Computed values

MnFePb2 (space group No. 123) by PET-OMat-S (machine-learned potential) (remark: doubtful: it relaxed to a cell whose proportions differ from the given one's by over 8%) → min. optical phonon freq. at Γ (imag. as negative) -51.39 1/cm
Ti2Ru2CoCuAl2 (space group No. 115) by PET-OMat-S (machine-learned potential) → min. optical phonon freq. at Γ (imag. as negative) 139.2 1/cm
Nb8Ag (space group No. 139) by SevenNet-0 (machine-learned potential) → min. optical phonon freq. at Γ (imag. as negative) 54.97 1/cm
TlHgSbBr6 (space group No. 149) by PET-OMAD-S (machine-learned potential) → min. optical phonon freq. at Γ (imag. as negative) 16.04 1/cm
CaIrGaSn (space group Cmc21) by SevenNet-0 (machine-learned potential) → min. optical phonon freq. at Γ (imag. as negative) 60.08 1/cm
PdCu4Ni2 (space group No. 2) by PET-OMat-S (machine-learned potential) → min. optical phonon freq. at Γ (imag. as negative) 132.8 1/cm
Pd4InSn2Sb (space group No. 139) by PET-OMat-S (machine-learned potential) → min. optical phonon freq. at Γ (imag. as negative) -95.84 1/cm
K2ZrBr5Cl (space group No. 107) by PET-OMAD-S (machine-learned potential) → min. optical phonon freq. at Γ (imag. as negative) -34.41 1/cm
IrNiCuAl (space group No. 47) by PET-OMat-S (machine-learned potential) → min. optical phonon freq. at Γ (imag. as negative) 122.9 1/cm
RuFe3Zn4 (space group No. 123) by DFT-PBEsol → min. optical phonon freq. at Γ (imag. as negative) 96.99 1/cm
LaPtInO6 (space group No. 149) by MACE-MPA-0 (machine-learned potential) → min. optical phonon freq. at Γ (imag. as negative) 71.81 1/cm
MgAlInGeO6 (space group No. 146) by MACE-MPA-0 (machine-learned potential) → min. optical phonon freq. at Γ (imag. as negative) 176.6 1/cm
Ce2CuRuSi2 (space group P-4m2) by MACE-MPA-0 (machine-learned potential) → min. optical phonon freq. at Γ (imag. as negative) 65.16 1/cm
Hf2FeIn (space group No. 123) by HSE12 → min. optical phonon freq. at Γ (imag. as negative) 72.55 1/cm
CTe2 (space group No. 64), 3 GPa by HSE06+D3(BJ) → min. optical phonon freq. at Γ (imag. as negative) 40.69 1/cm
Gd9ZnGa2 (space group No. 65) by DFT-r2SCAN → min. optical phonon freq. at Γ (imag. as negative) 47.10 1/cm
Au2CoSn (space group F-43m) by optPBE-vdW → min. optical phonon freq. at Γ (imag. as negative) 82.63 1/cm
Lu4Co2Sn5 (space group C2/m) by MACE-MPA-0 (machine-learned potential) → min. optical phonon freq. at Γ (imag. as negative) 42.00 1/cm
Ti5Fe (space group No. 12) by SevenNet-l3i5 (machine-learned potential) → min. optical phonon freq. at Γ (imag. as negative) 87.44 1/cm
hcp Cu (space group P63/mmc), +3% biaxial strain in the (0001) plane by DFT-PBEsol → min. optical phonon freq. at Γ (imag. as negative) 123.2 1/cm
Ta2Ni2GeSi (space group No. 26) by MACE-MPA-0 (machine-learned potential) → min. optical phonon freq. at Γ (imag. as negative) 57.24 1/cm
Ti5Ga (space group No. 65) by MACE-MPA-0 (machine-learned potential) → min. optical phonon freq. at Γ (imag. as negative) 125.5 1/cm
Nb4FeIr3 (space group I4/mmm) by DFT-PBEsol → min. optical phonon freq. at Γ (imag. as negative) 91.92 1/cm
LaRhPdSbAs (space group P4/nmm) by PET-OMat-S (machine-learned potential) → min. optical phonon freq. at Γ (imag. as negative) 39.85 1/cm